Formula  Space group  Case  Functional  Result
Nb2CAs MAX phase  P63/mmc, hexagonal  (0001) plane strained biaxially by +1.5%, remaining dimensions unchanged  MACE-MPA-0 (machine-learned potential)  strain energy per atom 8.556 meV per atom; direction-averaged in-plane stress σ_ip (positive for tension) 5.995 GPa
SnCdSSe  -  2D slab, under an in-plane biaxial strain of -0.8%  PBEsol  lowest zone-centre optic mode frequency (negative when imaginary) 59.19 1/cm
ordered Hg0.25Zn0.75S  P3m1, trigonal  (10-10) plane strained biaxially by +2%, remaining dimensions unchanged  PBEsol  strain energy per atom 7.913 meV per atom; direction-averaged in-plane stress σ_ip (positive for tension) 3.139 GPa
AlZrN2  P-3m1, trigonal  -  vdW-DF-C09  V/N 10.5 A^3/atom
B7N6P  I-4m2  -  PBEsol  heat of formation -1.01 eV/atom
orthorhombic MgSiN2  Pna21  +2.25% shear strain between [010] and [001]  PET-OMat-S (machine-learned potential)  strain energy per atom 2.124 meV per atom; shear component of the stress tensor 2.788 GPa
B3P2Sb  Imm2  -  PBE  V/N 13.7 A^3/atom
ZrNbTi2O8  C222, orthorhombic  under biaxial strain of +2.4% in the (010) plane  PBE  longest Zr–X distance (X = first-shell neighbor) 2.110 Å; strain component in the direction normal to (010) -3.137 %